Computed values

With r2SCAN+D3(BJ)-ATM, we obtain for Ca3AlGa2Si2NbO14 (C2) a direction-averaged optical dielectric constant of 3.289 and a directionally averaged long-wavelength refractive index of 1.813.